{"compound": "Fe", "space_group": "Im-3m", "system": "Cl trapped at a vacancy, ferromagnetic, Cl next to 14 Fe", "method": "RPBE", "vibrational energy ħω of Cl in the fixed host (lowest of three modes) [meV]": 7, "vibrational energy ħω of Cl in the fixed host (middle of three modes) [meV]": 7, "vibrational energy ħω of Cl in the fixed host (highest of three modes) [meV]": 7}
{"compound": "Ti2N", "space_group": "P42/mnm", "system": "Cl migration by the interstitial mechanism, at rest Cl takes a site of N and pushes that atom out, at the highest saddle for diffusion along [001], Cl next to 8 Ti and 4 N", "method": "r2SCAN", "vibrational energy ħω of Cl in the fixed host (lower of two modes across the path) [meV]": 52, "vibrational energy ħω of Cl in the fixed host (higher of two modes across the path) [meV]": 52}